{"compound": "fluorinated (-111) facet of m-HfO2 (θ_F = 18.3 nm⁻²)", "system": "surface Hf atom (bonded to 4 F and O, and to 2 N of the adsorbate; 0.4 Å above the adsorbate-free surface's top heavy atom) beside intact adsorbed Ta(NMe2)5, coverage = 0.76/nm2", "method": "r²SCAN on r²SCAN+rVV10 geometries", "remark": "the surface is metastable, as it has a lower form; a bond of the surface opens", "Bader atomic charge q(Hf) in the electronic ground state [e]": 2.69, "Hf Bader charge (core-hole state, incl. hole charge) [e]": 2.82}